Simulation summary

HSE06 + spin-orbit coupling gives the junction between AlGaSb (Al content 56.25%) and In0.3125Ga0.6875As0.5625Sb0.4375, (001) orientation, at the in-plane lattice constant of InAs an electron barrier from the first layer into the second of -0.941 eV, a hole barrier from the first layer into the second of -0.068 eV, a calculated first layer's gap of 1.224 eV and a calculated second layer's gap of 0.215 eV.